{"formula": "Co2ZrGe2", "sg": "I4/mmm", "case": "+1.6% biaxial strain in the (110) plane", "xc": "PET-OMat-S (machine-learned potential)", "lowest optical phonon at the zone centre (negative if imaginary) [cm⁻¹]": 118.0}
{"formula": "monoclinic indium germanate", "case": "biaxially strained by +0.5% in the (001) plane", "xc": "GGA-PBEsol", "remark": "without LO-TO splitting", "top optical phonon [cm⁻¹]": 976}